Computed values

(0001)-oriented Hf$_{2}$Mo$_{3}$Si surface (space group P6$_{3}$/mmc)
functional: r²SCAN
work function: 3.78 eV

Sc$_{4}$HfN$_{5}$ (space group I4/m), spin-orbit: if heavy
functional: the bands' velocities (r2SCAN, with PBEsol's spin-orbit correction)
plasma energy in r2SCAN, with any correction for spin-orbit coupling: 4.58 eV

TiRhPt$_{6}$BeSi (space group I4mm)
functional: r²SCAN
net moment: 0.00 μB/atom

Ba$_{5}$Hf$_{2}$W$_{2}$O$_{15}$ (space group P$\bar{3}$m1), temperature: 300
functional: r²SCAN
lattice thermal conductivity along c at 300 K by the Boltzmann equation in r2SCAN: 2.24 W/(m K)

HgSi$_{32}$C$_{32}$ (space group P$\bar{3}$m1)
functional: r²SCAN
density: 3.59 g/cm³
energy above competing phases: 37 meV/atom
cohesive energy: 6.31 eV/atom

(01$\bar{1}$)-oriented TlNbI$_{3}$Br$_{2}$Cl surface (space group P1)
functional: r2SCAN+rVV10
surface energy: 0.16 J/m2

Sr2B3C12PN3 (space group P321)
functional: r²SCAN
volume: 11.7 Å³/atom

MgAl$_{2}$SiP$_{4}$ (space group Cm)
functional: r2SCAN, of the electrons alone, at long wavelengths
birefringence: 0.047
refractive index: 2.749

CeTa$_{3}$S$_{6}$ (space group R32)
functional: r²SCAN
volume: 21.1 Å³/atom

Ti$_{4}$V$_{2}$O$_{11}$ (space group P$\bar{1}$)
functional: r2SCAN+U
density: 4.38 g/cm³
energy above competing phases: 11 meV/atom

Sc4MgHfOs4 (space group P4/m), gap: HSE06, wavelength: 365, period: 100, width: 30, height: 150
functional: Meep, on PBEsol
wire-grid extinction ratio at 365 nm: 41.1 dB
wire-grid transmittance at 365 nm: 63 %

Sr$_{2}$Ti$_{2}$O$_{5}$ (space group P4$_{2}$/mmc)
functional: r²SCAN
energy of formation: -3.20 eV/atom

Ta$_{5}$AlGe$_{2}$ (space group I4/mcm)
functional: r²SCAN
shear modulus: 127 GPa
Young's modulus: 317 GPa

Y$_{2}$Os$_{3}$Ge$_{5}$ (space group C2/c)
functional: r2SCAN, with independent particles
film's extinction coefficient k at 193 nm: 2.48
film's refractive index n at 193 nm: 2.15
thickness for an optical density of 3 at 193 nm: 42 nm

Na7LuSeS (space group R-3m)
functional: r²SCAN
volume: 33.2 Å³/atom

Sb$_{2}$Te$_{2}$I (space group I4/mmm)
functional: optB86b-vdW
energy of formation: -0.10 eV/atom

ReRuB$_{4}$ (space group P$\bar{6}$m2)
functional: r2SCAN, from the Fermi surface
mean plasma frequency: 4.14 eV

GaSi4As (space group Imm2), temperature: 300
functional: r²SCAN
lattice thermal conductivity in its best direction at 300 K by the Boltzmann equation in r2SCAN: 59.20 W/(m K)
mean lattice thermal conductivity with one isotope of each element at 300 K by the Boltzmann equation in r2SCAN: 47.62 W/(m K)
share of the heat-carrying phonons' scattering that is by four-phonon collisions at 300 K by the Boltzmann equation in r2SCAN: 6.2 %
free path beyond which half of the heat is carried at 300 K by the Boltzmann equation in r2SCAN: 379.8 nm
lattice thermal conductivity along a at 300 K by the Boltzmann equation in r2SCAN: 59.20 W/(m K)
lattice thermal conductivity along b at 300 K by the Boltzmann equation in r2SCAN: 40.96 W/(m K)

CsTlTi4V6O24 (space group P21)
functional: r2SCAN+U
shear modulus: 41 GPa
Young's modulus: 104 GPa

stannite Cu$_{2}$ZnGeSe$_{4}$
functional: HSE
calculated band gap: 0.81 eV
lab value: Cu2ZnGeSe4 (phase not stated): band gap = 1.6 eV (direct)

ZnCoS2 (space group P-4m2)
functional: r2SCAN+rVV10
calculated band gap: 0.96 eV

IrO$_{2}$ (space group Pa$\bar{3}$)
functional: r2SCAN, quasi-harmonic to first order
mean linear thermal expansion at 300 K by r2SCAN: 3.9 10⁻⁶/K
mean linear thermal expansion from 300 to 1000 K by r2SCAN: 5.1 10⁻⁶/K
mean Grüneisen parameter at 300 K by r2SCAN: 1.20
thermal pressure coefficient at 300 K by r2SCAN: 3.65 MPa/K
lab value: IrO2 (P42/mnm): linear thermal expansion coefficient = 1.7 10⁻⁶/K (along c, 300 K)

K$_{2}$NiO$_{2}$ (space group Immm), temperature: 300
functional: Boltzmann equation in PET-MAD, on a structure that the potential relaxed and DFT didn't
share of the lattice thermal conductivity that is tunnelling between modes at 300 K by the Boltzmann equation in a learned potential: 3.68 %
share of the heat-carrying phonons' scattering that is by four-phonon collisions at 300 K by the Boltzmann equation in a learned potential: 18.1 %
free path beyond which half of the heat is carried at 300 K by the Boltzmann equation in a learned potential: 7.5 nm
lattice thermal conductivity along a at 300 K by the Boltzmann equation in a learned potential: 1.73 W/(m K)
lattice thermal conductivity along b at 300 K by the Boltzmann equation in a learned potential: 2.99 W/(m K)
lattice thermal conductivity along c at 300 K by the Boltzmann equation in a learned potential: 15.02 W/(m K)

Ra$_{2}$CuO$_{3}$ (space group Cmcm)
functional: r2SCAN+U with independent particles and r2SCAN+U's gap, where absorption reaches 1 per μm
remark: by direct transitions alone, 0.08 eV above the indirect gap
photon energy at which absorption reaches 1 per μm: 1.52 eV